Q: What does r²SCAN+rVV10 give for acetylacetone (enol) adsorbed on bare amorphous HfO2 (coverage 0.84 per nm², intact) (remark: one small patch, and a learned potential made the glass; at best metastable, as a reacted form is lower in r2SCAN+rVV10)?
A: The shortest bond from adsorbate O to surface Hf is 2.03 Å, the shortest bond from adsorbate C to surface O is 1.42 Å, the largest change in C-O bond length on adsorption is 0.166 Å, the largest change in C-C bond length on adsorption is 0.116 Å and the largest change in O-H bond length on adsorption is -0.066 Å.